Calculated properties

With DFT-r2SCAN, we obtain for bcc Mo asymmetric Σ75 (3 -4 0)/(2 -11 10) GB, 52.2° misorientation, with interstitial O (site 58 of 142, sorted from most to least stable with an ML potential, 0.67 solute atoms nm⁻²) (remark: it moved off that site as it relaxed) a d_min(O-Mo) of 2.02 Å, a Bader charge on the oxygen solute of -1.24 e and an oxygen solute atomic volume from Voronoi tessellation of 11.4 Å3.